Calculated properties

Q: What does DFT-r2SCAN give for YScCu₂Ga₂ (No. 164) (pressure: 3 GPa)?
A: The lattice parameter a is 4.225 Å, the c-axis length is 6.695 Å, the crystal density is 6.425 g/cm3, the average distance from each atom to its closest neighbor is 2.610 Å, the shortest bond length from Ga to its first coordination sphere is 2.440 Å and the maximum first-shell bond length around gallium is 2.440 Å.

Task: estimate the DFT-r2SCAN result for ordered Mg₀.₄Cd₀.₆S₀.₄Te₀.₆ (No. 44).
Answer: lattice parameter a 4.415 Å, length of lattice vector b 22.16 Å, c-axis length 6.161 Å, crystal density 4.589 g/cm3, average distance from each atom to its closest neighbor 2.609 Å and average distance between Cd and its 4 nearest neighbours 2.708 Å

Task: estimate the DFT-r2SCAN result for Mg₈Cu₂AlZn (No. 89) (+1% axial strain in the [001] direction).
Answer: lattice parameter a 6.626 Å, c-axis length 5.195 Å, crystal density 3.014 g/cm3, average distance from each atom to its closest neighbor 2.709 Å, shortest bond length from Mg to its first coordination sphere 2.764 Å and maximum first-shell bond length around magnesium 3.557 Å

Task: estimate the DFT-r2SCAN result for Zn₃Se₂Te (No. 44) (biaxial ε∥ = +3%, (001) plane).
Answer: lattice parameter a 4.243 Å, length of lattice vector b 12.71 Å, c-axis length 5.596 Å, crystal density 5.299 g/cm3, average distance from each atom to its closest neighbor 2.500 Å and shortest bond length from Zn to its first coordination sphere 2.471 Å

Task: estimate the DFT-r2SCAN result for BaPdZn₂ (No. 166).
Answer: lattice parameter a 4.420 Å, c-axis length 17.11 Å, crystal density 6.447 g/cm3, average distance from each atom to its closest neighbor 2.767 Å, shortest bond length from Ba to its first coordination sphere 3.298 Å and maximum first-shell bond length around barium 3.826 Å

Task: estimate the DFT-r2SCAN result for ordered Ga₀.₇₅Al₀.₂₅N (No. 121) (biaxial ε∥ = -1.2%, (001) plane).
Answer: lattice parameter a 4.418 Å, c-axis length 9.052 Å, crystal density 5.492 g/cm3, average distance from each atom to its closest neighbor 1.905 Å, shortest bond length from N to its first coordination sphere 1.880 Å and maximum first-shell bond length around nitrogen 1.948 Å

Q: What does DFT-r2SCAN give for AgAlSiSe₄ (No. 82) (+1% axial strain in the [001] direction)?
A: The lattice parameter a is 5.797 Å, the c-axis length is 10.33 Å, the crystal density is 4.581 g/cm3, the average distance from each atom to its closest neighbor is 2.361 Å, the shortest bond length from Si to its first coordination sphere is 2.292 Å and the maximum first-shell bond length around silicon is 2.292 Å.

Q: What does DFT-r2SCAN give for Mg₃Hf₃NiPd₅ (No. 35) (pressure: 8 GPa)?
A: The lattice parameter a is 4.499 Å, the length of lattice vector b is 13.51 Å, the crystal density is 10.36 g/cm3, the average distance from each atom to its closest neighbor is 2.687 Å, the shortest bond length from Mg to its first coordination sphere is 2.701 Å and the volume strain εV is -6.074 %.